Simulation summary

Pd₁₄FeNb (P4/mmm), Au-on-Pd substitution (site 4 of 5), substitution level 1/28; PBEsol; lattice parameter a: 5.517 angstrom; unit-cell edge length c: 7.685 angstrom; average of the 12 shortest interatomic distances from the doping site: 2.741 angstrom; per-atom volume change ΔV/V0: 0.547 %
Nb₂TaC₃ (C2/m), neutral Nb vacancy (site 3 of 3), calculated in a cell of 36 atoms; MS1; density of states within about 0.4 eV of the Fermi energy: 0.283 states/eV per atom
Ga2Al2NP3 (R3m); HSE06; calculated width of the largest electronic gap close to EF: 0.786 eV; calculated HOMO-LUMO gap: 0.786 eV
Au2SbTe (R-3m), (11-20) surface, 8.1 Å film; r2SCAN+SOC (remark: doubtful); density of states within about 0.2 eV of the Fermi energy: 0.481 states/eV per atom
Ca3Hf2SnN6 (C2/m); r2SCAN; crystallographic density Dx: 7.201 g/cm3; ⟨dNN⟩: 2.288 angstrom; lattice parameter a: 5.692 angstrom; cell parameter along the b axis: 9.856 angstrom; unit-cell edge length c: 5.903 angstrom; conventional unit-cell parameter β: 108.8 °
HgZn3S3Te (R3m), neutral Zn vacancy (site 2 of 3), 32-atom cell; r2SCAN; average nearest-neighbor outward relaxation at the defect site: -0.042 angstrom; maximum host-atom displacement: 0.190 angstrom
ZnMg₅ (R32); r2SCAN; density of states within about 0.2 eV of the Fermi energy: 0.319 states/eV per atom
ZrOTe (P4/nmm), sheet, 1 layer; HSE06+D3; calculated band gap Eg: 1.47 eV
GeSb₂Te₄ (R3m), Cl-on-Te substitution (next to 6 Sb), substitution level 1/28; optB88-vdW (remark: doubtful: it includes the strain energy of another functional's geometry); ΔE_sub: -0.66 eV
Zn₂Cd₂SeTe₃ (C2), S-on-Te substitution (site 1 of 2), substitution level 1/12; r2SCAN; ΔE_sub: -0.39 eV
RhIr₂Nb (P4/mmm), Zr-on-Nb substitution, substitution level 1/8; PET-OMAD-S (machine-learned potential); ΔE_sub: -0.74 eV
Al₁₂W (Im3̄), Ir-on-W substitution, substitution level 1/4; HSE06 (remark: doubtful); density of states within about 0.4 eV of the Fermi energy: 0.236 states/eV per atom